CsAuTeS2 [C2/c]; r2SCAN; r2SCAN-calculated ε_inf: 5.62
Ge2LiRbS5 [P222_1, no. 17]; r2SCAN; r2SCAN-calculated ε_inf: 4.68
Ba2NO3Ta [Pnma, no. 62]; r2SCAN; r2SCAN-calculated ε_inf: 3.81
defect chalcopyrite Al2CdS4 [I-4, no. 82]; r2SCAN; r2SCAN-calculated ε_inf: 4.67
CsIrO4 [C2/c]; r2SCAN; r2SCAN-calculated ε_inf: 3.48
F6ScTl3 [Fm-3m, no. 225]; r2SCAN; r2SCAN-calculated ε_inf: 3.10
AlO6TaYb2 [Fm-3m, no. 225]; r2SCAN; r2SCAN-calculated ε_inf: 7.35
Ba2H6Ni [Cmce, no. 64]; r2SCAN; r2SCAN-calculated ε_inf: 6.27